Compound & Symmetry & Method & Remark & Result \\
\hline
monoclinic In$_{3}$Sm$_{2}$Te$_{6}$Tm & C2/m & HSE06 & 4f levels left out & theoretical least direct gap 0.93 eV \\
orthorhombic O$_{6}$PbRaSi$_{2}$ & Cmcm & HSE06 & - & theoretical least direct gap 5.52 eV; theoretical band gap with spin-orbit coupling 4.87 eV; theoretical least direct gap with spin-orbit coupling 5.27 eV \\
cubic Lu$_{2}$MnSe$_{4}$ & Fd$\bar{3}$m & r2SCAN+rVV10 & - & theoretical least direct gap 1.60 eV \\
monoclinic F$_{6}$KNa$_{2}$Rh & P2$_{1}$/c & HSE06 & - & theoretical least direct gap 4.75 eV; theoretical band gap with spin-orbit coupling 4.62 eV \\
cubic FINa$_{6}$O$_{8}$S$_{2}$ & Fm$\bar{3}$m & HSE06 & - & theoretical least direct gap 6.83 eV; theoretical band gap with spin-orbit coupling 6.73 eV; theoretical least direct gap with spin-orbit coupling 6.83 eV \\
rhombohedral Li$_{2}$O$_{6}$PuRb$_{2}$ & R$\bar{3}$m & HSE06 & - & theoretical least direct gap 2.49 eV \\
MgTiWO6 & P-31c & HSE06 & - & theoretical least direct gap 4.51 eV; theoretical band gap with spin-orbit coupling 4.37 eV; theoretical least direct gap with spin-orbit coupling 4.41 eV \\
clinopyroxene calcium magnesium metasilicate & - & GW (G0W0@r2SCAN) & - & theoretical least direct gap 8.52 eV; quasiparticle weight at valence top 0.81; quasiparticle weight at conduction bottom 0.86 \\